{"compound": "LaRhAl4Si2", "space_group": "P4/mmm", "method": "r²SCAN", "electrons per atom (filled shells, La 5d)": 2.2, "band centre from the Fermi level (filled shells, La 5d) [eV]": -3.19, "electrons per atom (filled shells, La 4f)": 0.2, "band centre from the Fermi level (filled shells, La 4f) [eV]": -1.45, "electrons per atom (filled shells, Rh 4d)": 8.5, "band centre from the Fermi level (filled shells, Rh 4d) [eV]": -3.42}
{"compound": "CuTeF6", "space_group": "Cc", "method": "r²SCAN+U", "electrons per atom (filled shells, Cu 3d)": 9.1, "band centre from the valence band top (filled shells, Cu 3d) [eV]": -3.13, "electrons per atom (filled shells, Te 5s)": 1.6, "band centre from the valence band top (filled shells, Te 5s) [eV]": -7.91, "electrons per atom (filled shells, Te 5p)": 1.4, "band centre from the valence band top (filled shells, Te 5p) [eV]": -5.38}
{"compound": "RbK2Tl2Cl5", "space_group": "Immm", "method": "r²SCAN+rVV10", "electrons per atom (filled shells, Tl 6p)": 0.8, "electrons per atom (filled shells, Cl 3p)": 5.7, "band centre from the valence band top (filled shells, Cl 3p) [eV]": -1.90}
{"compound": "BaAg2In6", "space_group": "P4/mmm", "method": "r²SCAN", "electrons per atom (filled shells, In 5p)": 2.0, "band centre from the Fermi level (filled shells, In 5p) [eV]": -3.24}
{"compound": "Pb2BrF3", "space_group": "C2/m", "method": "r²SCAN", "electrons per atom (filled shells, F 2p)": 5.6, "band centre from the valence band top (filled shells, F 2p) [eV]": -3.08}
{"compound": "Y2IrAl7Ge4", "space_group": "P-421m", "method": "r²SCAN", "electrons per atom (filled shells, Y 4d)": 2.1, "band centre from the Fermi level (filled shells, Y 4d) [eV]": -2.85, "electrons per atom (filled shells, Ir 5d)": 8.3, "band centre from the Fermi level (filled shells, Ir 5d) [eV]": -3.74, "electrons per atom (filled shells, Al 3p)": 2.0, "band centre from the Fermi level (filled shells, Al 3p) [eV]": -4.30}
{"compound": "Dion–Jacobson layered perovskite CsSr2Nb3O10", "method": "r²SCAN", "electrons per atom (filled shells, Cs 5p)": 6.0, "band centre from the valence band top (filled shells, Cs 5p) [eV]": -6.32, "electrons per atom (filled shells, Nb 4d)": 2.6, "band centre from the valence band top (filled shells, Nb 4d) [eV]": -3.51, "electrons per atom (filled shells, O 2p)": 5.0, "band centre from the valence band top (filled shells, O 2p) [eV]": -2.10}
{"compound": "C16H12Br2CuN8", "space_group": "P-1", "method": "r²SCAN+rVV10", "electrons per atom (filled shells, H 1s)": 0.7, "band centre from the valence band top (filled shells, H 1s) [eV]": -6.20, "electrons per atom (filled shells, Br 4p)": 5.6, "band centre from the valence band top (filled shells, Br 4p) [eV]": -1.24}
{"compound": "Zr2Fe2GeSiC", "space_group": "Cm", "method": "r²SCAN", "electrons per atom (filled shells, Zr 4d)": 3.1, "band centre from the Fermi level (filled shells, Zr 4d) [eV]": -2.90, "electrons per atom (filled shells, Fe 3d)": 6.7, "band centre from the Fermi level (filled shells, Fe 3d) [eV]": -3.15, "electrons per atom (filled shells, Ge 4s)": 1.3, "band centre from the Fermi level (filled shells, Ge 4s) [eV]": -9.91}
{"compound": "Sr2Pt4Zn3Ge", "space_group": "P-4m2", "method": "r²SCAN", "electrons per atom (filled shells, Ge 4p)": 3.1, "band centre from the Fermi level (filled shells, Ge 4p) [eV]": -3.69}
{"compound": "RbKZn2Br6", "space_group": "C2/c", "method": "r²SCAN+rVV10", "electrons per atom (filled shells, Br 4p)": 5.6, "band centre from the valence band top (filled shells, Br 4p) [eV]": -1.19}
{"compound": "C16H18BrNO2", "space_group": "P21", "method": "r²SCAN+rVV10", "electrons per atom (filled shells, C 2p)": 2.8, "band centre from the valence band top (filled shells, C 2p) [eV]": -4.34, "electrons per atom (filled shells, H 1s)": 0.7, "band centre from the valence band top (filled shells, H 1s) [eV]": -5.36, "electrons per atom (filled shells, O 2p)": 4.7, "band centre from the valence band top (filled shells, O 2p) [eV]": -2.53}
{"compound": "Na3CoSc3O8", "space_group": "R-3m", "method": "r²SCAN+U", "electrons per atom (filled shells, Co 3d)": 6.9, "band centre from the valence band top (filled shells, Co 3d) [eV]": -3.22, "electrons per atom (filled shells, Sc 3d)": 1.2, "band centre from the valence band top (filled shells, Sc 3d) [eV]": -2.30, "electrons per atom (filled shells, O 2p)": 5.0, "band centre from the valence band top (filled shells, O 2p) [eV]": -1.83}
{"compound": "Mg2HfZr9", "space_group": "P4/mmm", "method": "r²SCAN", "electrons per atom (filled shells, Hf 5d)": 3.0, "band centre from the Fermi level (filled shells, Hf 5d) [eV]": -1.50, "electrons per atom (filled shells, Zr 4d)": 3.2, "band centre from the Fermi level (filled shells, Zr 4d) [eV]": -1.30}
{"compound": "Pd8AlGe2", "space_group": "Immm", "method": "r²SCAN", "electrons per atom (filled shells, Ge 4p)": 2.7, "band centre from the Fermi level (filled shells, Ge 4p) [eV]": -4.23}
{"compound": "AgZnIn2", "space_group": "R-3m", "method": "r²SCAN", "electrons per atom (filled shells, In 5p)": 2.4, "band centre from the Fermi level (filled shells, In 5p) [eV]": -3.55}
{"compound": "Fe2(OH)3Cl", "space_group": "C2/m", "method": "r²SCAN+U", "electrons per atom (filled shells, Cl 3p)": 5.6, "band centre from the valence band top (filled shells, Cl 3p) [eV]": -3.88}
{"compound": "Pt9SnSb2", "space_group": "P2/m", "method": "r²SCAN", "electrons per atom (filled shells, Pt 5d)": 9.1, "band centre from the Fermi level (filled shells, Pt 5d) [eV]": -3.56, "electrons per atom (filled shells, Sn 5s)": 1.4, "band centre from the Fermi level (filled shells, Sn 5s) [eV]": -8.59, "electrons per atom (filled shells, Sn 5p)": 2.5, "band centre from the Fermi level (filled shells, Sn 5p) [eV]": -5.67}
{"compound": "HfVRh4Zn2", "space_group": "P4/mmm", "method": "r²SCAN", "electrons per atom (filled shells, Hf 5d)": 3.0, "band centre from the Fermi level (filled shells, Hf 5d) [eV]": -3.43, "electrons per atom (filled shells, V 3d)": 3.8, "band centre from the Fermi level (filled shells, V 3d) [eV]": -2.71, "electrons per atom (filled shells, Rh 4d)": 8.4, "band centre from the Fermi level (filled shells, Rh 4d) [eV]": -3.14}
{"compound": "K4LiNp3O12", "space_group": "I4/mmm", "method": "r²SCAN+U", "electrons per atom (filled shells, K 3p)": 6.0, "band centre from the valence band top (filled shells, K 3p) [eV]": -11.74, "electrons per atom (filled shells, Np 6d)": 1.7, "band centre from the valence band top (filled shells, Np 6d) [eV]": -3.21, "electrons per atom (filled shells, Np 5f)": 3.6, "band centre from the valence band top (filled shells, Np 5f) [eV]": -1.56}
{"compound": "BiIn2SnSe4", "space_group": "P2/m", "method": "r²SCAN+rVV10", "electrons per atom (filled shells, Sn 5s)": 1.8, "band centre from the Fermi level (filled shells, Sn 5s) [eV]": -6.23, "electrons per atom (filled shells, Sn 5p)": 1.8, "electrons per atom (filled shells, Se 4p)": 4.5, "band centre from the Fermi level (filled shells, Se 4p) [eV]": -3.50}
{"compound": "La8Cu2Al", "space_group": "C2/m", "method": "r²SCAN", "electrons per atom (filled shells, La 5d)": 2.3, "band centre from the Fermi level (filled shells, La 5d) [eV]": -1.21, "electrons per atom (filled shells, La 4f)": 0.1, "band centre from the Fermi level (filled shells, La 4f) [eV]": -0.89, "electrons per atom (filled shells, Cu 3d)": 9.6, "band centre from the Fermi level (filled shells, Cu 3d) [eV]": -3.17}
{"compound": "TlAmS2", "space_group": "R-3m", "method": "r²SCAN+rVV10", "electrons per atom (filled shells, Tl 6s)": 1.9, "band centre from the Fermi level (filled shells, Tl 6s) [eV]": -4.60, "electrons per atom (filled shells, Tl 6p)": 0.9, "electrons per atom (filled shells, Am 6d)": 2.0, "electrons per atom (filled shells, Am 5f)": 6.4, "band centre from the Fermi level (filled shells, Am 5f) [eV]": -0.86}
{"compound": "Ti2Fe2Co2InAl", "space_group": "P-4m2", "method": "r²SCAN", "electrons per atom (filled shells, In 5s)": 1.2, "band centre from the Fermi level (filled shells, In 5s) [eV]": -6.85, "electrons per atom (filled shells, In 5p)": 2.8, "band centre from the Fermi level (filled shells, In 5p) [eV]": -3.14, "electrons per atom (filled shells, Al 3p)": 2.7, "band centre from the Fermi level (filled shells, Al 3p) [eV]": -3.13}